Computed values

compound; space group; system; functional; atomic volume [Å^3/atom]
Hg2Mg3SSe4; R3m; +1.6% uniaxial strain along [0001]; r²SCAN; 27.0
rhombohedral Ga₃In₄P₃As₄; No. 160; under an applied pressure of 4.5 GPa; PBEsol; 23.2
AuSi4Sb2; C2/m; +1% biaxial strain in the (001) plane; PBEsol; 21.4
tetragonal Al₄SnRhSc; No. 123; (100) in-plane biaxial strain of +1%; SevenNet-l3i5 (machine-learned potential); 18.4